According to HSE06+D3, orthorhombic C2N2Te in Cmce, #64 has an a-axis lattice constant of 9.108 Å, a lattice parameter b of 7.231 Å, a cell length c of 13.89 Å, a mass per unit volume of 2.609 g cm⁻³, a mean NN distance of 1.341 Å and a shortest Te–neighbor distance in the first coordination shell of 2.084 Å.